OH-terminated amorphous InGaZnO4 (6.9 OH nm⁻²), C atom (bonded to 3 H and Al; C-Al 1.95 Å) of intact adsorbed AlMe2Cl, θ = 0.86 nm⁻² / r²SCAN ΔSCF on r²SCAN+rVV10 geometries (remark: its lab check passed, but had no case like this; one small patch, and a learned potential made the glass; the surface is metastable, as it has a lower form; a bond of the surface opens) / C 1s BE (vs. E_vac of the adsorbate-free surface, one-point calibration to experiment) 288.16 eV
α-cristobalite SiO2(101) with 4.9 single silanols per nm², O atom (in Cl2HMoOS; bonded to Mo) of the adsorbed product of the step O-MoOCl3* + H2S → O-MoOCl2(SH)* + HCl (earlier: MoOCl4 binds at O-H and loses Cl as HCl), coverage 0.61 per nm² / r²SCAN on r²SCAN+rVV10 geometries (remark: the product may have lower forms) / ground-state partial charge on O from Bader analysis -0.68 e / final-state partial charge on O from Bader analysis, including the charge of the core hole -0.46 e / Bader electrons gained by the adsorbate upon core-hole creation (overestimates the charge transfer) 0.23
amorphous HfO2 surface with an OH density of 6.7 nm⁻², trimethoxy(phenyl)silane adsorbed, surface cell area 1.19 nm² / transition-state theory on HSE06-D3(BJ)//r²SCAN+rVV10 (remark: not checked against measurements; includes a surface proton's move; one patch of a glass that a learned potential made) / activation energy of non-dissociative desorption at 250 °C (Arrhenius) 1.78 eV / decadic logarithm of the molecular desorption rate constant in s⁻¹ at 150 °C 0.5 / decadic logarithm of the molecular desorption rate constant in s⁻¹ at 250 °C 4.6 / decadic logarithm of the molecular desorption rate constant in s⁻¹ at 350 °C 7.3 / decadic logarithm of the molecular desorption rate constant in s⁻¹ at 450 °C 9.3
bare Ru(0001) surface, reaction Ta(NMe2)5 → Ta(NMe2)4* + NMe2* (Ta(NMe2)5 = pentakis(dimethylamido)tantalum) at a full inhibitor layer of butanethiol (bound by BuSH → C4H9S* + ½ H2; 5.7 per nm²), 1.57 nm² surface unit cell, gas-phase pressure of 10 Pa / transition-state theory on rev-vdW-DF2//r²SCAN+rVV10 (remark: not checked against measurements; a surface atom is drawn up, over an unknown barrier; from a constrained structure, not a true saddle; the final products' energy is unknown; the top may be a constrained point on the way into the layer; with estimated vibrations) / log10 of the site-normalised net rate (s⁻¹) at 150 °C, parallel reactions not considered -80.9 / log10 of the site-normalised net rate (s⁻¹) at 250 °C, parallel reactions not considered -66.7 / log10 of the site-normalised net rate (s⁻¹) at 350 °C, parallel reactions not considered -56.9